Calculations on MnFeF6 (manganese iron fluoride) (P2/c) with r2SCAN+U yield a spin polarisation of the current along its most favourable direction of 0.0 %, a maximum altermagnetic splitting ΔE_max of 0.00 eV, an average AM spin splitting of 0.000 eV and a stabilization energy of the best altermagnetic state over the best non-altermagnetic state of -15.9 meV per magnetic atom.
With r²SCAN, we obtain for NaMnSb (P4/nmm) a spin polarisation of the current along its most favourable direction of 0.0 %, a maximum altermagnetic splitting ΔE_max of 0.00 eV and an average AM spin splitting of 0.000 eV.
With r²SCAN, we obtain for NaCu2F6 (sodium copper fluoride) (P4_1) a spin polarisation of the current along its most favourable direction of 0.0 %, a maximum altermagnetic splitting ΔE_max of 0.00 eV, an average AM spin splitting of 0.000 eV and a stabilization energy of the best altermagnetic state over the best non-altermagnetic state of -2.5 meV per magnetic atom.
With r2SCAN+rVV10, we obtain for LiTiF4 (I41md) a spin polarisation of the current along its most favourable direction of 0.0 %, a maximum altermagnetic splitting ΔE_max of 0.00 eV, an average AM spin splitting of 0.000 eV and a stabilization energy of the best altermagnetic state over the best non-altermagnetic state of -14.8 meV per magnetic atom.
With r²SCAN, we obtain for AgO2 (R-3m) a spin polarisation of the current along its most favourable direction of 0.0 %, a maximum altermagnetic splitting ΔE_max of 0.00 eV and an average AM spin splitting of 0.000 eV.
Calculations on Sr2Fe2OS2F2 (I4/mmm) with r²SCAN yield a spin polarisation of the current along its most favourable direction of 0.0 %, a maximum altermagnetic splitting ΔE_max of 0.00 eV, an average AM spin splitting of 0.000 eV and a stabilization energy of the best altermagnetic state over the best non-altermagnetic state of -25.5 meV per magnetic atom.
With r²SCAN, we obtain for CuGeO3 (P2_1/c) a spin polarisation of the current along its most favourable direction of 0.0 %, a maximum altermagnetic splitting ΔE_max of 0.00 eV, an average AM spin splitting of 0.000 eV and a stabilization energy of the best altermagnetic state over the best non-altermagnetic state of -0.9 meV per magnetic atom.
With r2SCAN+U, we obtain for titanite-type NaFeAsO4F a spin polarisation of the current along its most favourable direction of 0.0 %, a maximum altermagnetic splitting ΔE_max of 0.00 eV, an average AM spin splitting of 0.000 eV and a stabilization energy of the best altermagnetic state over the best non-altermagnetic state of -4.5 meV per magnetic atom.
With r2SCAN+rVV10, we obtain for wurtzite MnSe a spin polarisation of the current along its most favourable direction of 0.0 %, a maximum altermagnetic splitting ΔE_max of 0.00 eV, an average AM spin splitting of 0.000 eV and a stabilization energy of the best altermagnetic state over the best non-altermagnetic state of -38.7 meV per magnetic atom.
Calculations on Lu2CuRuO6 (lutetium copper ruthenium oxide) (P2_1/m) with r²SCAN yield a spin polarisation of the current along its most favourable direction of 0.0 %, a maximum altermagnetic splitting ΔE_max of 0.00 eV, an average AM spin splitting of 0.000 eV and a stabilization energy of the best altermagnetic state over the best non-altermagnetic state of -0.2 meV per magnetic atom.
With r²SCAN, we obtain for LiNbO3-type ReLiO3 a spin polarisation of the current along its most favourable direction of 0.0 %, a maximum altermagnetic splitting ΔE_max of 0.00 eV, an average AM spin splitting of 0.000 eV and a stabilization energy of the best altermagnetic state over the best non-altermagnetic state of -32.2 meV per magnetic atom.
With r²SCAN, we obtain for NaBiCu2O4 (sodium bismuth copper oxide) (P4/nmm) a spin polarisation of the current along its most favourable direction of 0.0 %, a maximum altermagnetic splitting ΔE_max of 0.00 eV, an average AM spin splitting of 0.000 eV and a stabilization energy of the best altermagnetic state over the best non-altermagnetic state of -4.9 meV per magnetic atom.